DFT results

Q: What does r2SCAN+rVV10 give for the reaction O(g) → O(surface) on initially clean Ag(111) after adsorption of 27.8 O atoms per nm² (A = 0.86 nm² per surface cell) (remark: this method missed its lab check; a rebuilt layer, which a real surface needn't reach; the slab may be too thin)?
A: The mean ΔE_rxn from zero up to this coverage is -3.24 eV.

Q: What does LC-ωPBE-D3(BJ)/SMD//B3LYP-D4 give for the rupture of the B–O bond of BF2-OSi(OH)3 (a molecular model of borosilicate glass) by the H2PO4⁻ anion in water (3 extra explicit H2O, [etchant] = 1 M, associative pathway) (remark: this method missed its lab check; rough, as its top isn't a saddle)?
A: The effective activation Gibbs energy at 25 °C (maximum rise above the lowest preceding minimum, reactants included) is 77.9 kJ/mol and the log10 of the Eyring rate constant per bond (s⁻¹) at 25 °C and 1 M etchant is -0.9.

Q: What does optB88-vdW//rev-vdW-DF2 give for the SiH2I2* → SiHI2* + H* step on Si-terminated CoSi2(111) at a 1,4-diisopropyl-1,4-diazabutadiene (iPr-dad) precoverage of 0.7 nm⁻² (1.49 nm² cell, iPr-dad: 1,4-diisopropyl-1,4-diazabutadiene) (remark: not checked against measurements)?
A: The reaction energy relative to isolated adsorbed species, without coadsorbate interactions is -1.12 eV.

Q: What does rev-vdW-DF2 give for the band of the O-H stretch of weakly hydrogen-bonded OH bonded to two Al (the higher in wavenumber of 2 such; one mode per cell) at the reacting site before the step O-SiMe3* + TiCl4 → O-TiCl3* + SiMe3Cl (earlier: SiMe3(NMe2) binds at O-H and loses NMe2 as HNMe2) on hydroxylated α-Al2O3(0001) surface with 15.3 bridging OH groups per nm² (A_cell = 1.4 nm²) (remark: not checked against measurements)?
A: The infrared band strength per cell for out-of-plane polarisation is 54 km/mol.

Task: estimate the LAK on r2SCAN geometries result for a Zn atom (bonded to 4 O; 2.81 Å from the defect) at an O vacancy (charge +2; the missing O was bonded to 1 In and 3 Zn; nearest metals Zn at 2.1 Å, Zn at 2.1 Å, In at 2.5 Å, Zn at 2.8 Å and In at 3.3 Å) in a-InZnO (In:Zn = 1:3) (remark: such values missed their lab check; a learned potential made the glass).
Answer: nuclear quadrupole coupling constant C_Q of ⁶⁷Zn 33.4 MHz

Q: What does ωB97X-D3(BJ) give for the reactant complex of the gas-phase reaction Hf(CH3O)(MeCp)2(CH3) + HOSiH2OSiH2OH → Hf(OSiH2OSiH2OH)(CH3O)(MeCp)2 + CH4 (singlet; path: direct proton transfer from the second OH; second reactant: a molecular model of a pair of neighbouring silanols; surface modeled: silica)?
A: The distance between the Hf and O atoms that become bonded in the reaction is 4.04 angstrom, the Hf-O Mayer bond order (bond formed by the reaction) is 0.03, the distance between the H and C atoms that become bonded in the reaction is 3.02 angstrom, the H-C Mayer bond order (bond formed by the reaction) is 0.00, the distance between the H and O atoms that become bonded in the reaction is 3.25 angstrom and the H-O Mayer bond order (bond formed by the reaction) is 0.00.

Task: estimate the PBEsol on HSE06 geometries result for the point defect Mn_In in zinc blende InP (charge -1, spin 5/2, about Td symmetry, nucleus: In with 4 P at 2.55 to 2.56 Å, 7.22 Å from the atom with the most spin, mean of 12 alike) (remark: the isotropic part lacks core polarization).
Answer: ¹¹⁵In isotropic hyperfine constant 1.73 MHz and axial hyperfine parameter b for indium-115 (with A∥ = a + 2b) 0.05 MHz

Task: estimate the LAK ΔSCF on r2SCAN geometries result for an O atom (neighbours Zn at 2.06 Å (which has 4 O), In at 2.14 Å (6 O), In at 2.20 Å (5 O), In at 2.22 Å (5 O); 2.68 Å from the defect) at an O vacancy (charge +2; the missing O was bonded to 2 In and 2 Zn; nearest metals Zn at 2.2 Å, In at 2.5 Å, Zn at 2.6 Å, In at 2.7 Å and Zn at 3.6 Å) in amorphous 3:1:1 indium-gallium-zinc oxide (remark: not checked against measurements; a learned potential made the glass; without the cell's charged background, about 0.2 eV higher per unit of positive charge).
Answer: XPS chemical shift ΔE_b of the O 1s level relative to its mean in the defect-free film 0.54 eV